Q: What does DFT (PBEsol) give for HfSi2N4 [P21/m, monoclinic]?
A: The density is 5.642 g/cm³, the mean distance to the nearest neighbour is 1.780 Å, the lattice constant a is 7.837 Å, the lattice constant b is 3.051 Å, the lattice constant c is 7.897 Å and the β of the conventional cell is 115.0 °.

Q: What does DFT (PBEsol) give for Ni6CoPt [P4/mmm, tetragonal]?
A: The density is 11.39 g/cm³, the mean distance to the nearest neighbour is 2.455 Å, the lattice constant a is 3.544 Å, the lattice constant c is 7.040 Å and the mean distance from the Pt site to its 12 nearest neighbours is 2.541 Å.

Task: estimate the DFT (PBEsol) result for Li2BiNbS6 [R-3].
Answer: density 4.114 g/cm³, mean distance to the nearest neighbour 2.449 Å, lattice constant a 6.297 Å, lattice constant c 17.92 Å and mean distance from the Bi site to its 6 nearest neighbours 2.689 Å

Task: estimate the DFT (PBEsol) result for Co9NbTa2 [R3m, rhombohedral].
Answer: density 11.84 g/cm³, mean distance to the nearest neighbour 2.456 Å, lattice constant a 5.089 Å, lattice constant c 18.49 Å and mean distance from the Nb site to its 12 nearest neighbours 2.552 Å

Experiment gives Pt2Y (Fd-3m) a = 7.607 Å (C15 Cu2Mg type).
Q: What does DFT (PBE) give for C15 Pt2Y?
A: The density is 14.00 g/cm³, the mean distance to the nearest neighbour is 2.875 Å, the lattice constant a is 7.689 Å and the mean distance from the Y site to its 16 nearest neighbours is 3.223 Å.

Task: estimate the DFT (PBE) result for TaScB4 [Pmmm, orthorhombic].
Answer: density 7.905 g/cm³, mean distance to the nearest neighbour 2.013 Å, lattice constant a 3.096 Å, lattice constant b 3.394 Å, lattice constant c 5.380 Å and mean distance from the Ta site to its 12 nearest neighbours 2.464 Å

Q: What does DFT (r2SCAN) give for Ni2CoB3 [C2/m, monoclinic]?
A: The density is 7.403 g/cm³, the mean distance to the nearest neighbour is 1.927 Å, the lattice constant a is 7.241 Å, the lattice constant b is 2.902 Å, the lattice constant c is 8.912 Å and the β of the conventional cell is 90.14 °.

Q: What does DFT (PBEsol) give for CuNi [Cmmm, orthorhombic]?
A: The density is 9.315 g/cm³, the mean distance to the nearest neighbour is 2.423 Å, the lattice constant a is 2.580 Å, the lattice constant b is 4.101 Å, the lattice constant c is 4.119 Å and the mean distance from the Ni site to its 14 nearest neighbours is 2.585 Å.